DFT results

Formula; Symmetry; Functional; Shear modulus [GPa]; Tensile modulus [GPa]; Transverse contraction ratio; Density [g/cm³]; Bulk modulus (K) [GPa]; Universal anisotropic index
monoclinic Sr₂CaLaTe₄ (strontium calcium lanthanum telluride); P2/m, no. 10; r²SCAN+rVV10; 25.6; 64.1; 0.25; 5.17; 43.3; 1.6